Calculated properties

compound, space group, system, functional, result
Hf-Al compound HfAl, "Cmcm, orthorhombic", on the lattice of HfNi, PBEsol, average nearest-neighbor distance 2.539 angstrom; average of the 9 shortest interatomic distances from the Al site 2.647 angstrom
Nb-Ga compound Nb5Ga, "P2/m, monoclinic", +0.75% uniaxial strain along [100], HSE06, calculated bandgap 0.00 eV